The etch step (*O)ZrF3 + HCl(g) → *OH + ZrClF3(g) (HCl breaking the last Zr-O back bond; once the site has reacted with 2 HF; Zr in place of the reacting Si atom; the site also has a dative bond to *OH) on α-cristobalite SiO2(101) with 4.9 single silanols per nm² (1.63 nm² cell) was studied in HSE06-D3(BJ)//r2SCAN+rVV10 with a ωB97M-V cluster correction (remark: r2SCAN+rVV10 missed its lab check on barriers), where its reaction barrier measured from the adsorbed initial state equals 0.41 eV, its energy of the transition state with respect to the infinitely separated reactants equals 0.09 eV, its reverse barrier height measured from the adsorbed product state equals 0.36 eV and its overall activation energy (maximum energy rise from any state to any later state, desorption included) equals 1.64 eV.